Calculated properties

Crystal & System & Functional & Remark & Result \\
\hline
bare AlN(10-10) & surface Al atom (bonded to H and 3 N; 0.1 Å above the adsorbate-free surface's top heavy atom) beside reacted SiH3(NiPr2) (split into C6H16NSi (on Al and N) and H (on Al)), coverage 1.08 per nm² & HSE06 ΔSCF on r2SCAN+rVV10 geometries & its lab check passed, but had no case like this; other products may be lower & core-level Al 2p3/2 binding-energy shift (relative to the substrate's own line) 0.58 eV \\
(0001)-oriented α-Al2O3 with its surface hydroxylated to 15.3 bridging OH per nm² & Al atom (in CH2Al; bonded to C, and to 3 O of the surface) of the adsorbed product of the step O-AlMe2* → O-Al(CH2)* + CH4 (earlier: AlMe3 monomer binds at O-H and loses Me as CH4), coverage 0.73 per nm² & r2SCAN ΔSCF on r2SCAN+rVV10 geometries & its lab check passed, but had no case like this; the product may have lower forms & core-level Al 2p3/2 binding-energy shift (relative to the substrate's own line) -0.86 eV; initial-state part of the Al 2p3/2 shift (relative to the substrate's own line) -0.94 eV; final-state (screening) part of the Al 2p3/2 shift (relative to the substrate's own line) 0.08 eV \\